RPBE gives a Ni₂Pt(001) slab (P2₁/m, no. 11) (slab: large) an E_ads(O) from RPBE of 1.13 eV. r2SCAN+rVV10 predicts that In₄GeTe₃Se (Pa3̄, no. 205) has a bulk elastic modulus of 32 GPa. r2SCAN+rVV10 predicts that Sr₂Ca₂Be₃(SO₄)F₁₂ (P4̄, no. 81) has a bulk elastic modulus of 93 GPa. DFT-r2SCAN gives Ba₄Sr₅B₆N₁₂ (P4̄3m, no. 215) a shear modulus G of 32 GPa and a modulus of elasticity in tension of 83 GPa. r2SCAN+rVV10 gives Ca₅Te₃ (I4/mmm, no. 139) (remark: the magnetic order is undecided) a total magnetic moment per atom of 0.01 μ_B/atom. RPBE gives a fcc Fe₂₃B₆(111) slab a RPBE adsorption energy of NH of -0.57 eV, a RPBE adsorption energy of NH₂ of -0.54 eV and an E_ads(NH) − E_ads(NH₂) (RPBE) of -0.03 eV. DFT-r2SCAN predicts that RbC₉ (P6₃/mmc, no. 194) has a heat of formation of -0.04 eV/atom. r2SCAN+rVV10 predicts that GeWO₄ (C2/m, no. 12) has a total magnetic moment per atom of 0.00 μ_B/atom. DFT-r2SCAN predicts that an isolated O solute atom in SrSiC₃ (P6/mmm, no. 191) has an E_sol(O_C) of 1.93 eV, a solution energy of O on the C site at saturation of 7.37 eV and a ΔV per O-for-C substitution of 4.5 Å³. DFT-r2SCAN gives the neutral V_N defect in MnThU₃N₈ (I4mm, no. 107) a M_tot(with vacancy) − M_tot(pristine) of 2.11 μB. DFT-PBEsol predicts that Ti3S (P4/nmm) has a bulk elastic modulus of 118 GPa. DFT-r2SCAN predicts that the (011) surface of Zr6ON2 (Pnnm) has a surface energy of 1.93 J m-2. DFT-r2SCAN predicts that Ba₃Ir₂O₇ (I4/mmm, no. 139) has a cell volume per atom of 14.4 Å³ per atom. DFT-HSE06 predicts that Gd₇GaNbV₇O₃₂ (Cm, no. 8) has a mass density of 5.48 g/cc and an energy above the lowest-energy combination of other phases of 58 meV atom⁻¹. DFT-r2SCAN predicts that CaYHf₈C₃N₇ (P2/m, no. 10) has a heat of formation of -1.72 eV/atom. DFT-r2SCAN predicts that Ta2Nb2W3As2 (I4/mmm) has a cell volume per atom of 17.1 Å³ per atom. the study of doping limits (r2SCAN, against HSE06's band edges) gives Cs₂CdSiO₄ (I4̄, no. 82) an n-type Fermi-level pinning position below the conduction band edge of 1.66 eV. DFT-r2SCAN predicts that Hf₁₈Si₁₉ (Pmmn, no. 59) has a bulk elastic modulus of 158 GPa. DFT-r2SCAN predicts that Ni₂Pd (Fd3̄m, no. 227) has a total magnetic moment per atom of 0.53 μ_B/atom. DFT-r2SCAN predicts that CsSc₃HfGeN₃ (Cmcm, no. 63) has a shear modulus G of 34 GPa and a modulus of elasticity in tension of 80 GPa. DFT-r2SCAN gives ScRh₃Ge₂ (Imma, no. 74) a mass density of 8.48 g/cc, an energy above the lowest-energy combination of other phases of 98 meV atom⁻¹, a cohesive energy Ec of 5.43 eV/atom and a density of states at the Fermi level of 0.14 per eV per atom. r2SCAN+rVV10 gives Bi₇Se₁₁ (P3̄m1, no. 164) a heat of formation of -0.39 eV/atom. DFT-r2SCAN gives Cs3Na9(BO3)4 (Cm) a calculated band gap Eg of 3.59 eV. DFT-r2SCAN gives ScTiFe4 (F-43m) a cell volume per atom of 14.0 Å³ per atom. DFT-r2SCAN gives LaAlP₂ (Pnma, no. 62) a mass density of 4.15 g/cc, an energy above the lowest-energy combination of other phases of 103 meV atom⁻¹ and a cohesive energy Ec of 4.76 eV/atom. DFT-PBEsol gives Y₃Ge₂ (R3̄, no. 148) a heat of formation of -0.85 eV/atom. r2SCAN+U (on a learned potential's structures, which DFT didn't relax again where its forces were small, with any size correction from that potential's own relaxations) gives Cu₂MoO₄ (Cmc2₁, no. 36) (ion: O, by: vacancy, directions: 1) an O vacancy migration barrier along the lowest-energy path of 0.72 eV. DFT-r2SCAN gives AcRu₂Si₂ (I4/mmm, no. 139) a total magnetic moment per atom of 0.00 μ_B/atom. r2SCANh predicts that LiHf₂N₃ (C2/m, no. 12) has a calculated band gap Eg of 1.55 eV. DFT-r2SCAN gives Sn₄Ir₃O₁₄ (Cmmm, no. 65) (remark: the magnetic order is undecided) a maximum local magnetic moment of 0.18 μB, a magnetic polarization J of 0.00 T, a magnitude of the spin polarization at the Fermi level of 0.00 % and an energy change from FM to the most stable non-FM ordering of -3 meV per magnetic atom. DFT-PBEsol predicts that SrTi₂N₃ (Immm, no. 71) has a cell volume per atom of 12.2 Å³ per atom. DFT-r2SCAN predicts that KSc₉Zr₄O₂ (P6̄m2, no. 187) has a bulk elastic modulus of 73 GPa.